Computed values

formula  symmetry  system  method  remark  surface formation energy [J m-2]
rhombohedral AlVC2  R3m  (11-20) face, slab thickness = 9.8 Å  r2SCAN meta-GGA  doubtful: it includes the strain energy of another functional's geometry  2.20
tetragonal HfZr2N3  I4/mmm  (001) face, slab thickness = 6.9 Å  rev-vdW-DF2  -  1.87
rhombohedral Pb4SnSe5  R-3m  (11-20) face, slab thickness = 4.3 Å  DFT (PBEsol)  -  0.27
trigonal Te  P3121  (0001) face, slab thickness = 8.0 Å  DFT-LDA  doubtful  0.81
GaAlAsSb  R3m  (11-20) surface, 4.2 Å film  PET-OMat-S (machine-learned potential)  -  0.44
rocksalt YBi  Fm-3m  (001) face, slab thickness = 12.7 Å  RPBE  doubtful: it includes the strain energy of another functional's geometry  0.37
NiAs-type LaI  -  (11-20) face, slab thickness = 9.9 Å  r2SCAN+rVV10  -  0.78
monoclinic InScAl2O6  P21/c  (010) face, slab thickness = 10.3 Å  DFT (PBE)  -  0.77